Calculated properties

- rhombohedral AsS3Tl3 [R3m], -0.8% (0001) biaxial strain: DFT (PBEsol) lowest zone-center optical phonon frequency (negative if imaginary) 25.62 cm^-1
- tetragonal La3N3P2Pt2 [I4/mmm]: MACE-MPA-0 (machine-learned potential) average volume per atom 17 A^3/atom
- tetragonal Au6GaPd [I4/mmm]: OFR2 electronic density of states near the Fermi level (within about 0.2 eV) 0.299 states/eV per atom
- TiNi7 [P-6m2]: DFT-LDA spin polarisation near the Fermi level -31.90 %, maximum atom-resolved spin moment 0.226 μB
- monoclinic Br2I6NbTa [C2], uniaxially strained by +0.75% along [010]: r²SCAN+D3(BJ) electron band mass 1.65 mₑ
- tetragonal N2NbTi [P4/mmm], -1.6% (001) biaxial strain: DFT-LDA average volume per atom 10 A^3/atom
- monoclinic BaClS [C2/m]: HSE06 hybrid DFT E_f -2.1 eV atom⁻¹
- orthorhombic Ge3Hf2Ru2Si [Amm2]: r2SCAN meta-GGA average volume per atom 16 A^3/atom
- monoclinic AsBrCl2Mn3 [Pm], -0.5% (010) biaxial strain: HSE06 hybrid DFT maximum atom-resolved spin moment 4.545 μB
- YGa [Cmcm], -2% uniaxial strain along [100]: BEEF-vdW electronic density of states near the Fermi level (within about 0.2 eV) 0.894 states/eV per atom, average Fermi velocity 2.930 10⁵ m/s
- tetragonal BrCl6Cs2Cu [I4/mmm]: PET-OMAD-S (machine-learned potential) (remark: without LO-TO splitting) highest phonon wavenumber at q = 0 (without LO–TO splitting) 371 cm^-1
- Nb2MoRu [P4/mmm]: PBEsol+DMFT largest local d moment surviving at long times in the paramagnet 0.061 μB, max. instantaneous d moment 1.717 μB, quasiparticle mass renormalization 1.117